formula  case  method  remark  ⁷¹Ga C_Q [MHz]
InGaZnO4 in a low-density amorphous state at 5.24 g/cm³  Ga atom (bonded to 4 O; 3.80 Å from the defect) at an O vacancy (charge 0; the missing O was bonded to 2 Ga and 1 Zn; nearest metals Zn at 1.5 Å, Ga at 1.5 Å, Ga at 2.6 Å, In at 3.3 Å and In at 3.8 Å)  LAK on r2SCAN geometries  such values missed their lab check; a learned potential made the glass; includes a lasting rearrangement of the glass  18.4